DFT results

1. Zr₅Zn in #65: r²SCAN absorption cross section per unit volume of a small sphere in water from 400 to 700 nm 14 μm²/μm³, absorption cross section per unit volume of a small sphere in water from 700 to 1350 nm 3.8 μm²/μm³
2. Li₂Cr(PO₄)₂ in #9: r²SCAN+U occupation n_3d per Cr atom 3.9, occupied Cr 3d band center relative to the valence band maximum -3.42 eV, occupation n_3p per P atom 1.0, occupied P 3p band center relative to the valence band maximum -5.50 eV, occupation n_2p per O atom 5.0, occupied O 2p band center relative to the valence band maximum -3.30 eV
3. CaYCuTeSe₂ in #63: r²SCAN+rVV10 EFG tensor eigenvalue V_zz for Cu 1.80 ×10²¹ V/m², EFG asymmetry (Cu) 0.27, Cu quadrupolar coupling magnitude 9.56 MHz, highest-frequency Cu NQR line 4.83 MHz, EFG tensor eigenvalue V_zz for Te -9.75 ×10²¹ V/m², EFG asymmetry (Te) 0.51
4. PS₅Cl in #1: r²SCAN+rVV10 hole effective mass at 12 degrees from the crystallographic c direction 1.1 m0, effective mass of holes in a direction inclined at 22° to [111] 2.9 m0, effective mass of holes in a direction inclined at 11° to [11̄0] 9.2 m0
5. Nb3Pd in Cmmm: r²SCAN ⟨q_Bader⟩(Nb) 0.27 e, ⟨q_Bader⟩(Pd) -0.80 e
6. La₂NiAl₁₀ in #139: r²SCAN occupation n_3p per Al atom 2.2, band center ε_3p − E_F of occupied Al states -3.55 eV
7. BaIn3Sn2 in C2/m: r²SCAN bare Drude plasma energy 3.36 eV, minimum unscreened ħω_p over polarizations 2.33 eV, lowest-energy plasmon 10.94 eV, plasmonic quality factor −ε_1/ε_2 at 633 nm 0.15, solar absorptance of an opaque sample 38 %, T_vis of a 10 nm film 17 %
8. C₁₆H₁₁F₃O in #2: r²SCAN+rVV10 electron density-of-states effective mass 8.9 m0, N_C (300 K) 6.7e+20 per cm³, CB1–CB2 separation 0.20 eV, hole mass 35 m0, density of states effective mass of holes 14 m0, valence band effective density of states N_v at 300 K 1.3e+21 per cm³
9. MoRh₅Ga₄ in #123: r²SCAN CIE 1976 lightness 78, a* value 0.00, color parameter b* 2, C*_ab 2
10. CuGaSn in R-3m: r²SCAN modulus of rigidity (G) 23.5 GPa, tensile modulus 64.1 GPa, Poisson's ratio (μ) 0.37, crystal density 7.36 g/cc, K 79.3 GPa, A^U 0.03
11. Zr₂IrGa₂ in #127: r²SCAN average Bader volume per Zr atom 14.5 Å3, average Bader volume per Ir atom 25.1 Å3, average Bader volume per Ga atom 16.7 Å3
12. PtCu₂ in #12: r²SCAN bare Drude plasma energy 5.99 eV, minimum unscreened ħω_p over polarizations 5.81 eV, plasmonic quality factor −ε_1/ε_2 at 633 nm 0.43, solar absorptance of an opaque sample 33 %, T_vis of a 10 nm film 23 %, hyperbolic spectral bandwidth Δ(ħω) 0.00 eV